{"formula": "Nb18N19", "sg": "P-4m2, No. 115", "xc": "r2SCAN", "shear modulus [GPa]": 220, "Young's modulus [GPa]": 539}
{"formula": "Ga3AlO6", "sg": "Pna21, No. 33", "xc": "r2SCAN+rVV10", "shear modulus [GPa]": 93, "Young's modulus [GPa]": 242}